DFT results

formula  symmetry  case  method  remark  substitution energy [eV]
Ti4S2Se3Te3  P3m1, #156  antimony-on-tellurium substitution (site 3 of 3), 1 of 9 replaced  DFT-LDA  doubtful: it includes the strain energy of another functional's geometry  0.77
CrMo3N4  P-6m2, #187  copper-on-chromium substitution, 1 of 4 replaced  WC  doubtful: it includes the strain energy of another functional's geometry  2.78
Nb4ZrHf3N8  P-6m2, #187  oxygen-on-nitrogen substitution (next to 3 Hf and 3 Nb), 1 of 16 replaced  r2SCAN meta-GGA  -  -1.19
zinc-blende AlP  F-43m  As substituting for P, 1 in 16  PW91  -  0.35